Calculated properties

Calculations on Ca substituting for V in Y2VO5 (C2/c) (1 in 4) with DFT-HSE06 (remark: doubtful) yield a calculated widest gap near the Fermi level of 2.292 eV.